* Al3Ga2P5 [I-4m2, #119], P = 3 GPa: GFN1-xTB (tight binding) (remark: without LO-TO splitting) highest Γ-point phonon frequency 434 1/cm
* Pd4AuGaP [P4/mmm]: PET-OMat-S (machine-learned potential) (remark: without LO-TO splitting) highest Γ-point phonon frequency 326 1/cm
* MnCs2F2Cl4 [I4/mmm, #139]: r²SCAN+rVV10 magnetic moment 0.33 Bohr magnetons per atom
* Sc6As2PSe3 [C2/m, #12]: SCAN (remark: doubtful: it includes the strain energy of another functional's geometry) Sc2AsSe–Sc2PSe mixing energy (P4/mmm endmembers as reference) -1.241 meV atom⁻¹
* MgRuSn2O6 [C2/m]: r2SCAN meta-GGA (remark: doubtful: it relaxed to a cell whose proportions differ from the given one's by over 8%) frequency of the lowest Γ-point optical mode (negative values denote imaginary frequencies) -107.2 1/cm
* Cu2AgI4 [P-42m, #111], +2.4% (001) biaxial strain, out-of-plane dimension fixed: r²SCAN+SOC N(E) within ~0.2 eV of E_F 0.724 states/eV per atom
* Ni2ZrMg [Fm-3m, #225]: PET-MAD-S 1.6 (machine-learned potential) frequency of the lowest Γ-point optical mode (negative values denote imaginary frequencies) 99.19 1/cm
* RhMg2 [P-3m1, #164]: PET-OMat-S (machine-learned potential) (remark: without LO-TO splitting) highest Γ-point phonon frequency 358 1/cm